Calculated properties

crystal, case, theory, remark, result
silicon interstitial in amorphous Ta4N, "geometry-optimized from the largest cavities, site average", PBEsol on r2SCAN geometries, not checked against measurements; a learned potential made the glass, E_sol (ref. bulk Si) -1.52 eV
"initially bare monoclinic HfO2(-111), then modified (O replaced by 2 Br: 3.1 per nm²)", "recoil ejection of Br from the surface, Br recoil perpendicular to and away from the surface, outermost site, 1 Br–Hf surface bond, cell area 1.31 nm², 0 K", r2SCAN molecular dynamics, not checked against measurements; the fragment may still share charge with the slab where its flight was stopped, recoil ejection threshold 4.82 eV; ratio of the threshold recoil energy T_th to the fixed-atom removal energy E_rem 0.98
ZrCl4 adsorbed on bare α-Al2O3(0001), "coverage 0.73 per nm², intact", r2SCAN+rVV10, -, length of the shortest adsorbate-to-surface Zr-O bond 2.08 Å; length of the shortest adsorbate-to-surface Cl-Al bond 2.25 Å; largest change in Zr-Cl bond length on adsorption 0.309 Å
clean NiSi(010) slab (Miller indices referred to the Pnma cell with b shortest), "Cl atom (bonded to Si) of intact adsorbed SiHCl3, surface coverage 0.89 nm⁻²", RPBE ΔSCF on r2SCAN+rVV10 geometries, "its lab check passed, but had no case like this; the thin slab distorts; the surface is metastable, as it has a lower form; at best metastable, as a reacted form is lower", Cl 2p3/2 core-electron binding energy (CEBE) from E_F on a scale anchored to one measured line 199.20 eV
Pca21-phase ZrO2 doped with 6.25% Al and 6.25% Sc (cation-site basis) and containing 3.12% compensating O vacancies (O-site basis), "zero stress, one Zr28Al2Sc2O62 special quasirandom structure (SQS)", GGA-PBEsol, not checked against measurements; a more distorted form of the stress-free polar phase is lower, a-axis lattice constant 5.224 Å; lattice constant b 5.045 Å; lattice parameter c 5.070 Å
Au(111) (clean surface), "ordered monolayer of the phosphonic acid C4H11O3P (R-PO(OH)2 → RPO3H* + ½ H2, R = butyl), molecular coverage 3.92 nm⁻², 2 per periodic cell", r2SCAN+rVV10 on rev-vdW-DF2 geometries, not checked against measurements; without the herringbone reconstruction, "ΔE_rxn per molecule (vs uncoated surface + gas, negative if favourable) -0.81 eV; work function of the bare surface 5.30 eV"
the reaction Ru(acac)3* → Ru(acac)2* + acac* on Ru(10-11), acac: acetylacetonate, optB88-vdW//rev-vdW-DF2, "this method puts whole depositions too far uphill; close to its periodic image, so may depend on the cell's size", "surface reaction energy ΔE, each adsorbate in its own cell -0.61 eV"
substitutional Co (on Si) at the (011) twin interface in Strukturbericht C54 TiSi2, "solute loading 3.53 atoms nm⁻², a the shortest axis, c the longest", PBEsol + Landauer transport, the same calculation in r2SCAN missed its lab check on pure metals' clean boundaries; what a magnetic solute adds depends strongly on the functional; the functionals differ on the solute's moment; may not be converged; its magnetic state is unsure, RA_doped − RA_clean 1.14 fΩ m²; RA 1.92 fΩ m²; average reflection probability R 54.0 %; Landauer–Büttiker conductance per unit area 0.2810 ×10¹⁵ S/m²